First-principles data

aqueous SnF3-OSn(OH)3 + F⁻ reaction (Sn–O cleavage, SnO2 cluster model), 3 extra explicit H2O, [etchant] = 1 M, incoming ligand coordinates to the metal first
functional: ωB97M-V/SMD//B3LYP-D4
remark: this method missed its lab check; no saddle was found, so a constrained structure stands in for it; includes the metal's uptake of water; the metal may hold too few waters; forms with a further bridge, which can be much lower, were left out
electronic energy of the second transition state relative to the separated reactants (Sn-O breaks): -213.1 kJ/mol